Simulation summary

Pd$_{3}$Se$_{2}$ [#155]
functional: PBEsol+DMFT
largest lasting moment of a d shell in the paramagnet: 0.024 μB
largest instantaneous moment of a d shell: 0.828 μB
mass enhancement of the quasiparticles: 1.084

CrRh$_{2}$Sn [#139], uniaxially strained by +1% along [110]
functional: PBEsol+DMFT
largest lasting moment of a d shell in the paramagnet: 3.553 μB
largest instantaneous moment of a d shell: 3.780 μB

IrNi5 [Cmmm], -2.25% biaxial strain in the (010) plane
functional: PBEsol+DMFT
largest lasting moment of a d shell in the paramagnet: 0.217 μB
largest instantaneous moment of a d shell: 1.057 μB
mass enhancement of the quasiparticles: 1.669

LaRh$_{2}$In$_{3}$ [#191]
functional: PBEsol+DMFT
largest lasting moment of a d shell in the paramagnet: 0.077 μB
largest instantaneous moment of a d shell: 1.153 μB
mass enhancement of the quasiparticles: 1.068

ordered W$_{0.25}$Mo$_{0.75}$ [#12]
functional: PBEsol+DMFT
largest lasting moment of a d shell in the paramagnet: 0.071 μB
largest instantaneous moment of a d shell: 1.738 μB
mass enhancement of the quasiparticles: 1.079

SrCr$_{2}$Sb$_{2}$ [#164]
functional: PBEsol+DMFT
largest lasting moment of a d shell in the paramagnet: 4.133 μB
largest instantaneous moment of a d shell: 4.263 μB

Na2MnI5Br [I4mm]
functional: PBEsol+DMFT
largest lasting moment of a d shell in the paramagnet: 3.729 μB
largest instantaneous moment of a d shell: 3.900 μB

TiCo$_{7}$ [#225], in the unit cell of TiRh$_{7}$
functional: PBEsol+DMFT
largest lasting moment of a d shell in the paramagnet: 1.426 μB
largest instantaneous moment of a d shell: 1.857 μB
mass enhancement of the quasiparticles: 3.821

MnP-type nickel monosilicide
functional: PBEsol+DMFT
largest lasting moment of a d shell in the paramagnet: 0.025 μB
largest instantaneous moment of a d shell: 0.973 μB
mass enhancement of the quasiparticles: 1.105

perovskite Ti$_{3}$AlC
functional: PBEsol+DMFT
largest lasting moment of a d shell in the paramagnet: 0.118 μB
largest instantaneous moment of a d shell: 1.602 μB
mass enhancement of the quasiparticles: 1.184

NiPtAl$_{2}$ [#123], uniaxially strained by -1.6% along [001]
functional: PBEsol+DMFT
largest lasting moment of a d shell in the paramagnet: 0.071 μB
largest instantaneous moment of a d shell: 0.946 μB
mass enhancement of the quasiparticles: 1.127

Cd$_{2}$Mn$_{2}$SeTe$_{3}$ [#156], in the unit cell of Cd$_{2}$Zn$_{2}$SeTe$_{3}$
functional: PBEsol+DMFT
largest lasting moment of a d shell in the paramagnet: 4.828 μB
largest instantaneous moment of a d shell: 4.846 μB

HgRhF$_{6}$ [#148]
functional: PBEsol+DMFT
largest lasting moment of a d shell in the paramagnet: 0.909 μB
largest instantaneous moment of a d shell: 1.344 μB

zinc-blende manganese mononitride [#216]
functional: PBEsol+DMFT
largest lasting moment of a d shell in the paramagnet: 1.282 μB
largest instantaneous moment of a d shell: 2.322 μB
mass enhancement of the quasiparticles: 2.813

V$_{2}$W [#139], in the unit cell of Ta$_{2}$W
functional: PBEsol+DMFT
largest lasting moment of a d shell in the paramagnet: 0.458 μB
largest instantaneous moment of a d shell: 1.983 μB
mass enhancement of the quasiparticles: 1.377

CoMn$_{3}$Ni$_{4}$ [#123]
functional: PBEsol+DMFT
remark: not the ground state
largest lasting moment of a d shell in the paramagnet: 2.274 μB
largest instantaneous moment of a d shell: 2.853 μB

Ti$_{2}$N (dititanium nitride) [#164], in the unit cell of Hf$_{2}$N
functional: PBEsol+DMFT
largest lasting moment of a d shell in the paramagnet: 0.160 μB
largest instantaneous moment of a d shell: 1.564 μB
mass enhancement of the quasiparticles: 1.252

TaNbAsP [#44]
functional: PBEsol+DMFT
largest lasting moment of a d shell in the paramagnet: 0.000 μB
largest instantaneous moment of a d shell: 1.719 μB
mass enhancement of the quasiparticles: 1.046

InMnGaF6 [P312], +1.5% biaxial strain in the (0001) plane
functional: PBEsol+DMFT
largest lasting moment of a d shell in the paramagnet: 4.924 μB
largest instantaneous moment of a d shell: 4.932 μB

RuNO$_{2}$F$_{6}$ [#65], at p = 1.5 GPa
functional: PBEsol+DMFT
largest lasting moment of a d shell in the paramagnet: 2.601 μB
largest instantaneous moment of a d shell: 2.833 μB

ScNiAl$_{2}$ [#63]
functional: PBEsol+DMFT
largest lasting moment of a d shell in the paramagnet: 0.034 μB
largest instantaneous moment of a d shell: 0.972 μB
mass enhancement of the quasiparticles: 1.040

WPt$_{4}$Pd [#47]
functional: PBEsol+DMFT
largest lasting moment of a d shell in the paramagnet: 0.051 μB
largest instantaneous moment of a d shell: 0.745 μB
mass enhancement of the quasiparticles: 1.020

W$_{2}$AlNi [#25]
functional: PBEsol+DMFT
largest lasting moment of a d shell in the paramagnet: 0.150 μB
largest instantaneous moment of a d shell: 1.047 μB
mass enhancement of the quasiparticles: 1.202

CaFe$_{2}$Al$_{3}$ [#123], in the unit cell of CaRu$_{2}$Al$_{3}$
functional: PBEsol+DMFT
largest lasting moment of a d shell in the paramagnet: 1.067 μB
largest instantaneous moment of a d shell: 1.950 μB
mass enhancement of the quasiparticles: 2.359

V$_{2}$Co$_{3}$Al [#123]
functional: PBEsol+DMFT
largest lasting moment of a d shell in the paramagnet: 0.884 μB
largest instantaneous moment of a d shell: 1.911 μB
mass enhancement of the quasiparticles: 2.045

Ag$_{2}$NiSnS$_{4}$ [#42]
functional: PBEsol+DMFT
largest lasting moment of a d shell in the paramagnet: 0.461 μB
largest instantaneous moment of a d shell: 1.057 μB
mass enhancement of the quasiparticles: 1.556

Ta$_{3}$Pd$_{2}$ [#139], ε$_{biax}$ = -2% in the (001) plane
functional: PBEsol+DMFT
largest lasting moment of a d shell in the paramagnet: 0.013 μB
largest instantaneous moment of a d shell: 0.803 μB
mass enhancement of the quasiparticles: 1.007

ordered W$_{0.5}$Mo$_{0.5}$S$_{2}$ [#187], ε$_{biax}$ = +4.5% in the (0001) plane
functional: PBEsol+DMFT
largest lasting moment of a d shell in the paramagnet: 0.000 μB
largest instantaneous moment of a d shell: 1.744 μB

GaVO4 [Fd-3m]
functional: PBEsol+DMFT
largest lasting moment of a d shell in the paramagnet: 0.000 μB
largest instantaneous moment of a d shell: 1.474 μB

WPd3 [P63/mmc]
functional: PBEsol+DMFT
largest lasting moment of a d shell in the paramagnet: 0.000 μB
largest instantaneous moment of a d shell: 0.795 μB
mass enhancement of the quasiparticles: 1.019

Ru2Cu [I4/mmm]
functional: PBEsol+DMFT
largest lasting moment of a d shell in the paramagnet: 0.134 μB
largest instantaneous moment of a d shell: 1.593 μB
mass enhancement of the quasiparticles: 1.220

TiGaSi [#63]
functional: PBEsol+DMFT
largest lasting moment of a d shell in the paramagnet: 0.127 μB
largest instantaneous moment of a d shell: 1.635 μB
mass enhancement of the quasiparticles: 1.125